| Formula | Case | Theory | Result |
|---|---|---|---|
| Sr-doped antipolar orthorhombic Pbca Hf0.5Zr0.5O2 with 3.12% Sr on the cation sites and 1.56% charge-compensating O vacancies on the O sites | polar-phase (111) in-plane lattice, ε_∥ = -3%, this phase in its lowest-energy epitaxial orientation, single quasirandom Zr16Hf15SrO63 supercell | r2SCAN+rVV10 | mean Bader charge of Sr 1.59 e; mean Bader charge of Hf 2.72 e; mean Bader charge of Zr 2.68 e; mean Bader charge of O -1.35 e |
| Sr-doped antipolar orthorhombic Pbca Hf0.25Zr0.75O2 with 3.12% Sr on the cation sites and 1.56% charge-compensating O vacancies on the O sites | 0 GPa, Zr24Hf7SrO63 quasirandom supercell, single configuration | r2SCAN+rVV10 | mean Bader charge of Sr 1.59 e; mean Bader charge of Zr 2.68 e; mean Bader charge of Hf 2.73 e; mean Bader charge of O -1.35 e |